Calculated properties

orthorhombic Cd3Zn2TeSe4 (space group Imm2)
functional: r2SCAN
ΔEf: -0.73 eV per atom

monoclinic LiBaBS3(10-1) (space group P21/c)
functional: r2SCAN
surface formation energy: 0.28 J/m^2

cubic ZnTe (zinc telluride) (space group F-43m)
functional: HSEsol
calculated smallest direct band-gap energy Eg,dir: 2.23 eV
mass per unit volume: 5.73 g/cc
formation energy with respect to competing phases: -383 meV per atom
experiment: band gap 2.25 eV (cubic, 300 K), density 5.636 g/cm³ (zincblende)

rhombohedral InGeSe(0001) (space group R-3m)
functional: r2SCAN
surface formation energy: 0.03 J/m^2

triclinic PtIn8(PF6)7F6(010) (space group P1)
functional: r2SCAN
surface formation energy: 0.18 J/m^2

hexagonal YHf3N4 (space group P63/mmc)
functional: PBEsol
cell volume per atom: 12.0 A^3/atom

orthorhombic perovskite YGaO3, Au_i
functional: r2SCAN, against HSE06's band edges
donor level below the CBM: 1.22 eV
acceptor level above the VBM: 4.59 eV
trap depth of the deepest defect level, relative to the nearest band edge: 1.98 eV

monoclinic Ca7AlRu16O48(010) (space group Cm)
functional: r2SCAN
remark: perhaps lowered by a distortion
surface formation energy: 1.36 J/m^2

monoclinic Nb2Te3 (space group C2/m), Al_i
functional: r2SCAN+rVV10
binding energy Eb of one inserted Al atom: -0.90 eV
voltage on addition of one Al atom: -0.30 V
relaxation volume Ω_rel of an interstitial aluminum atom: 29.2 Å^3
change in total cell magnetisation on addition of one aluminum atom: 0.00 Bohr magnetons

monoclinic Sb2POF13 (space group P21/c)
functional: r2SCAN+rVV10
net magnetization: 0.00 μB/atom

orthorhombic Ca4Ti3O10 (space group Pbca)
functional: r2SCAN
total (electronic + ionic) dielectric constant ε0 for screening of a point charge: 149.2

hexagonal TiWNi6(0001) (space group P-6m2)
functional: r2SCAN
remark: on the TiNi3 side of (0001), with the saddle 0.50 eV below the gas
kinetic barrier to dissociative adsorption of H2O gas with the r2SCAN meta-GGA: 0.00 eV